crystal & case & theory & remark & result \\
\hline
sp²-bonded amorphous phase of BN & reaction B-N + HBr → B-Br + H-N of one molecule with one B-N bond, at one 1.48 Å B–N bond chosen for a low-energy product, with the attacked B bonded to 3 N and the leaving N bonded to 3 B at 102° and 143° to the bond, in the product & r2SCAN+rVV10 & the glass is a bond-switching model; other bonds change too; the molecule splits at another bond first & Bader atomic charge Q of the attacked boron centre 2.12 e; net Bader charge on the departing N -1.93 e; q$_{Bader}$(Br of the molecule) -0.61 e; Bader effective charge of the H atom that undergoes transfer 0.41 e \\
amorphous SiBCN with 8% H (modelled as Si28B24N54C8H10) & reaction B-C + CH3OH → B-OCH3 + H-C of one molecule with one B-C bond, at one 1.55 Å bond picked as typical, with the attacked B bonded to 2 N and 1 C, and the leaving C to 2 B and 2 Si at angles of 99°, 111° and 118° to the bond, with the molecule beside it, before it reacts & r2SCAN+rVV10 & the glass is a bond-switching model & Bader atomic charge Q of the attacked boron centre 2.18 e; net Bader charge on the departing C -2.74 e; q$_{Bader}$(O of the molecule) -1.20 e; Bader effective charge of the H atom that undergoes transfer 0.62 e \\